DFT results

dissociative attachment process e + NbCl$_5$(NH$_3$) → Cl⁻ + NbCl$_4$(NH$_3$) in the gas phase
functional: ωB97M-V//ωB97X-D3(BJ)
remark: not checked against measurements
thermodynamic energy threshold E$_{thr}$ at 0 K: -0.78 eV

CsCl-type RuAl(110) / 4 atomic planes of hcp Ru(0001) / CsCl-type RuAl(110) junction, bottom-to-top order, commensurate at 5:10:5 surface unit cells, ≤3.2% strain, close-packed directions aligned
functional: RPBE
remark: the same calculation in r2SCAN missed its lab check; an idealized interface
work of adhesion of the interface between Ru and the upper RuAl: 3.90 J m-2